Simulation summary

crystal & symmetry & system & functional & result \\
\hline
tungsten molybdenum nitride (W2MoN3) & P-6m2 & (11-20) surface plane, film 7.1 angstroms in thickness & DFT (PBE) & density of states within about 0.2 eV of the Fermi energy 0.562 states/eV per atom \\
1T-TaS2 & P-3m1 & sheet, 1 layer & PBE+D3(BJ) & density of states within about 0.2 eV of the Fermi energy 0.492 states/eV per atom \\
B2 CoTi & Pm-3m & - & vdW-DF2 & density of states within about 0.2 eV of the Fermi energy 0.927 states/eV per atom; Fermi velocity averaged over the Fermi surface 3.380 10⁵ m/s; spin polarization near EF 44.58 %; largest atomic spin magnetic moment 0.917 μB \\
CoNiGeSi & Pmc21 & (010) surface, 5.8 Å film & DFT (PBEsol) & density of states within about 0.2 eV of the Fermi energy 0.446 states/eV per atom \\
hafnium molybdenum nitride (HfMoN2) & P-6m2 & (11-20) surface plane, film 3.6 angstroms in thickness & DFT (PBE) & density of states within about 0.2 eV of the Fermi energy 0.649 states/eV per atom \\
face-centered cubic Pd & - & (111) surface plane, film 11.4 angstroms in thickness & rSCAN & density of states within about 0.2 eV of the Fermi energy 2.179 states/eV per atom \\
indium gold antimonide (InAuSb2) & R3m & - & DFT (PBE) & density of states within about 0.2 eV of the Fermi energy 0.662 states/eV per atom; Fermi velocity averaged over the Fermi surface 5.712 10⁵ m/s \\
1T-NbSe2 & - & isolated sheet, 3-layer & DFT-LDA & density of states within about 0.2 eV of the Fermi energy 0.556 states/eV per atom \\
CuAl2-type Ta2Ni & - & (101) surface plane, film 7.7 angstroms in thickness & DFT (PBE) & density of states within about 0.2 eV of the Fermi energy 1.204 states/eV per atom \\
tantalum nitride (TaN) & - & (11-20)-cut slab, t ≈ 7 Å, outermost Ta atoms replaced with Nb & DFT-LDA & density of states within about 0.2 eV of the Fermi energy 0.529 states/eV per atom \\
TiSnS2Se2 & Cm & sheet, 2 layers & rev-vdW-DF2 & density of states within about 0.2 eV of the Fermi energy 0.218 states/eV per atom \\
Ni-Pt compound NiPt & P-6m2 & (11-20) surface plane, film 6.7 angstroms in thickness & r2SCAN meta-GGA & density of states within about 0.2 eV of the Fermi energy 0.668 states/eV per atom; spin polarization near EF -44.62 %; largest atomic spin magnetic moment 0.996 μB \\